Crystal & System & Functional & Remark & Reaction energy (each species adsorbed separately) [eV] \\
\hline
reaction CuO(dmap)* → Cu(dmap)* + O* on Cu(111) & dmap: 1-dimethylamino-2-propoxide & r²SCAN+rVV10//rev-vdW-DF2 & this method puts whole depositions too far uphill & 0.22 \\